Simulation summary

r²SCAN+rVV10 gives an In₄Sn₃O₁₂ (011̄)/ZrS₂ (0001) stack an ideal work of separation of 0.72 J/m^2, a closest atomic contact across the interface of 1.94 angstrom and an interface dipole potential of 0.13 eV.

r²SCAN+rVV10 predicts that C2/m TaTe2(20-1) on Pmmn Cu3Al(001) has an ideal work of separation of 0.82 J/m^2, a closest atomic contact across the interface of 2.56 angstrom and a V_CPD of 0.13 eV.

r²SCAN+rVV10 predicts that I4/mcm Hf2Ge(101) on Fm-3m VH2(111) has an ideal work of separation of 2.49 J/m^2, a closest atomic contact across the interface of 2.00 angstrom and a V_CPD of -1.03 eV.

r²SCAN+rVV10 predicts that I4/mcm W2B(001) on R32 Ni3S2(10-11) has an ideal work of separation of 3.96 J/m^2, a closest atomic contact across the interface of 2.29 angstrom and a V_CPD of 0.34 eV.